Calculated properties

Crystal	Space group	System	Theory	Remark	Formation energy [eV]
GaPt6Cr	P4/mmm	neutral Va(Pt) (next to 4 Cr and 8 Pt), 32-atom cell, from the pure elements	DFT-PBEsol	-	1.77
HgBaKSb	F-43m	neutral Va(Ba), 32-atom cell, from the pure elements	PET-MAD-S 1.6 (machine-learned potential)	-	2.81
InGa3PAs3	R3m	neutral Ga vacancy (site 2 of 3), 32-atom cell, from the pure elements	PET-OMAD-S (machine-learned potential)	-	3.60
Cs3MnO3	P1	neutral O vacancy (site 3 of 3), 28-atom cell, from the pure elements	DFT-HSE06	-	3.93
SnGeIn4Se8	R3m	neutral Va(In) (6-fold site), 28-atom cell, from the pure elements	DFT-r2SCAN	doubtful: it includes the strain energy of another functional's geometry	1.10
TiMoSeTe3	P3m1	neutral Te vacancy (site 2 of 6), 36-atom cell, from the pure elements	DFT-PBEsol	doubtful: it includes the strain energy of another functional's geometry	0.19
SnPdS	P2_13	neutral Va(Sn), 24-atom cell, from the pure elements	SOGGA	-	3.19
Pt2Zr2Sr	I4/mmm	neutral Va(Sr), 25-atom cell, from the pure elements	DFT-r2SCAN	-	2.52
Ga2MnTa	P4/mmm	neutral Ga(Ta), 32-atom cell, from the pure elements	DFT-PBEsol	-	0.73
Cs2Hg3Se4	C2/m	neutral Cs interstitial, 36-atom cell, from the pure elements	PBEsol+D3(BJ)	doubtful: it includes the strain energy of another functional's geometry	-0.49
Al5In2P3Sb4	Cm	neutral Al(P) (next to 1 Al and 3 In), 42-atom cell, from the pure elements	DFT (LDA)	doubtful: it includes the strain energy of another functional's geometry	2.34
Mg2NaKP2	P4mm	neutral Va(P) (site 1 of 2), 24-atom cell, from the pure elements	DFT-r2SCAN	-	3.85